First-principles data

When the etch step (*O)2Si(OH)2 + HF(g) + NH3(g) → (*O)2SiF(OH) + H2O(g) + NH3(g) (HF replacing OH, with NH3 as the proton's relay) on amorphous SiO2 with an OH coverage of 4.1 nm⁻² (starting geometry around one Si atom: Si-O bonds of 1.60, 1.63, 1.64 and 1.64 Å, in a cell of 1.45 nm²) is calculated with ωB97M-V//r²SCAN+rVV10 with a CCSD(T) cluster correction (remark: not checked against measurements; a proton is already shared or passed in the adsorbed state; one patch of a glass that a learned potential made; one site of one small amorphous model; the surface is metastable, as it has a lower form), the co-adsorption energy of both molecules before reaction (negative if bound) is -1.55 eV.
We ran rev-vdW-DF2//r²SCAN+rVV10 on the etch step (*N)2SiF2 + HCl(g) + H2O(g) → (*N)SiClF2 + *NH + H2O(g) (HCl breaking the Si-N back bond, with H2O as the proton's relay; once the site has reacted with 1 HF; the site also has a dative bond to *NH2) on β-Si3N4(0001) with 6.0 × 10¹⁴ NH2/cm² and 6.0 × 10¹⁴ NH/cm² (1.50 nm² slab model) (remark: not checked against measurements; a lower adsorbed state, with the proton already passed, may exist) and found that its co-adsorption energy of the two reactant molecules (negative if bound) is -1.01 eV.